Co2Ta4N [Fd-3m, #227], neutral boron at an interstitial site (B_{i}), pure-element reservoirs, 28-atom supercell; GGA-PBE; defect formation energy 0.63 eV
Mo4Se7Te [Pm, #6], neutral selenium vacancy (VSe) (site 5 of 7), pure-element reservoirs, 24-atom supercell; PET-OMAD-S (machine-learned potential) (remark: doubtful: it includes the strain energy of another functional's geometry); defect formation energy 3.03 eV
Zn4MgSSe4 [R3m, #160], neutral selenium vacancy (VSe) (site 3 of 4), pure-element reservoirs, 30-atom supercell; DFT-LDA (remark: doubtful: it includes the strain energy of another functional's geometry); defect formation energy 4.04 eV
Ni2Pt [P-3m1, #164], neutral nickel vacancy (VNi), Pt-rich limit, 27-atom supercell; PET-OMat-S (machine-learned potential); defect formation energy 1.44 eV
Hf4TiS2Se8 [P3m1], neutral Se vacancy (site 3 of 8), 45-atom cell, from the pure elements; PET-OMAD-S (machine-learned potential) (remark: doubtful: it includes the strain energy of another functional's geometry); defect formation energy 3.10 eV
InB2P2As [I-4m2, #119], neutral boron antisite on the phosphorus site (BP), pure-element reservoirs, 30-atom supercell; SevenNet-0 (machine-learned potential); defect formation energy 1.41 eV
Mo4S7Se [Pm, #6], neutral sulfur vacancy (VS) (site 5 of 7), pure-element reservoirs, 24-atom supercell; PBE+D3(BJ); defect formation energy 3.38 eV
Hg2SeTe [P3m1, #156], neutral mercury antisite on the tellurium site (HgTe), pure-element reservoirs, 36-atom supercell; PET-OMAD-S (machine-learned potential); defect formation energy 1.04 eV
Ruddlesden-Popper Ba2ZrO4 [I4/mmm], neutral Ba vacancy, 35-atom cell, from the pure elements; GGA-PBE; defect formation energy 7.43 eV
ZnCdTi2O6 [R3], neutral Zn vacancy, 40-atom cell, from the pure elements; r2SCAN+D3(BJ)-ATM (remark: doubtful: it includes the strain energy of another functional's geometry); defect formation energy 6.54 eV
SnZnPd2La2 [Pc, #7], neutral palladium antisite on the tin site (PdSn), pure-element reservoirs, 24-atom supercell; PET-MAD-S 1.6 (machine-learned potential) (remark: doubtful: it relaxed to a cell whose proportions differ from the given one's by over 8%); defect formation energy 0.26 eV
4H-Ge [P63/mmc], neutral Ge vacancy (site 1 of 2), 32-atom cell, from the pure elements; rSCAN (remark: doubtful: it includes the strain energy of another functional's geometry); defect formation energy 2.53 eV
Zn4TeSe3 [P-43m, #215], neutral zinc antisite on the selenium site (ZnSe), pure-element reservoirs, 32-atom supercell; GGA-PBE; defect formation energy 3.13 eV
Mo4S5Se3 [Pm, #6], neutral selenium antisite on the sulfur site (SeS) (site 4 of 5), pure-element reservoirs, 24-atom supercell; vdW-DF-cx (remark: doubtful: it includes the strain energy of another functional's geometry); defect formation energy 0.55 eV
YTaO4 (yttrium tantalate) [P2_1, #4], neutral hydrogen at an interstitial site (H_{i}), pure-element reservoirs, 24-atom supercell; PET-OMat-S (machine-learned potential); defect formation energy 1.10 eV
sillimanite (Al2SiO5), neutral aluminum vacancy (VAl) (4-fold site), pure-element reservoirs, 32-atom supercell; MACE-MPA-0 (machine-learned potential); defect formation energy 12.68 eV
GaAl3B2N6 [Cm], neutral Ga-on-B antisite (site 1 of 2), 36-atom cell, from the pure elements; LAK (remark: doubtful: it includes the strain energy of another functional's geometry); defect formation energy 0.80 eV
TiTa2C3 [P-3m1, #164], neutral tantalum vacancy (VTa), pure-element reservoirs, 24-atom supercell; PET-OMAD-S (machine-learned potential); defect formation energy 5.68 eV
Ge6S2SeTe3 [P1, #1], neutral sulfur vacancy (VS) (site 1 of 2), pure-element reservoirs, 24-atom supercell; PET-OMAD-S (machine-learned potential); defect formation energy 2.07 eV
WSeTe [P-3m1, #164], neutral tellurium vacancy (VTe), pure-element reservoirs, 24-atom supercell; rev-vdW-DF2; defect formation energy 2.41 eV
ZrHf2S4Se2 [C2/m, #12], neutral hafnium interstitial (Hf_{i}), pure-element reservoirs, 27-atom supercell; PET-OMAD-S+D3(BJ) (machine-learned potential); defect formation energy -1.83 eV
hexagonal InGaO3 [P63/mmc], neutral Ga vacancy, 30-atom cell, from the pure elements; PBE+D3(BJ) (remark: doubtful: it includes the strain energy of another functional's geometry); defect formation energy 9.42 eV
InP (indium phosphide), neutral indium vacancy (VIn), P-rich limit, 32-atom supercell; GGA-PBE; defect formation energy 3.79 eV
CuPt-ordered Ga2PAs, neutral arsenic vacancy (VAs), pure-element reservoirs, 28-atom supercell; GGA-PBEsol (remark: doubtful: it includes the strain energy of another functional's geometry); defect formation energy 3.23 eV
TaSiC2 [P3m1, #156], neutral tantalum vacancy (VTa), pure-element reservoirs, 36-atom supercell; PET-MAD-S 1.6 (machine-learned potential); defect formation energy 2.40 eV
Pb3Si2C [I-4m2, #119], neutral silicon vacancy (VSi), pure-element reservoirs, 30-atom supercell; MACE-MPA-0 (machine-learned potential); defect formation energy -0.65 eV
CsMn2P2 [I4/mmm], neutral Mn vacancy, 25-atom cell, from the pure elements; vdW-DF (remark: doubtful: it includes the strain energy of another functional's geometry); defect formation energy 1.29 eV
Rh6PbGe [P-6m2], neutral Rh vacancy (site 1 of 2), 24-atom cell, from the pure elements; GGA-PBE; defect formation energy 0.83 eV
CaMnSi [P4/nmm], neutral Mn vacancy, 24-atom cell, from the pure elements; GGA-PBEsol; defect formation energy 1.43 eV
SnSiO4 [Cmmm, #65], neutral silicon antisite on the tin site (SiSn), biaxial ε∥ = -1.5% on (010) ≡ {110}_tet, 24 atoms/cell, μi from the pure elements; PBE+D3(BJ); defect formation energy -3.91 eV
Al3In2N5 [R-3m, #166], neutral nitrogen vacancy (VN) (site 1 of 3), pure-element reservoirs, 40-atom supercell; r2SCAN+D4 (remark: doubtful: it includes the strain energy of another functional's geometry); defect formation energy 3.74 eV
WTaSSe3 [P3m1, #156], neutral selenium vacancy (VSe) (site 2 of 3), pure-element reservoirs, 24-atom supercell; SevenNet-0 (machine-learned potential) (remark: doubtful: it includes the strain energy of another functional's geometry); defect formation energy 3.07 eV